Computed values

| Formula | Symmetry | Case | Theory | Remark | E_f [eV] |
|---|---|---|---|---|---|
| Sr2Au4Al3Ge | P-4m2, #115 | neutral Al vacancy (V_Al) (4-fold site), vs. pure elements, 40 atoms/cell | DFT-PBEsol | - | 0.77 |
| CaH4SeO6 | C2/c, #15 | neutral O vacancy (V_O) (next to 1 Se), vs. pure elements, 24 atoms/cell | LAK | doubtful: it includes the strain energy of another functional's geometry | 1.36 |